Computed values

Compound  Case  Theory  Selenium Bader net charge at a total defect charge of +6 [e]  Selenium Bader net charge at a total defect charge of 0 [e]
ceria (cerium(IV) oxide)  Se substituting for O  DFT-r2SCAN  1.97  -0.68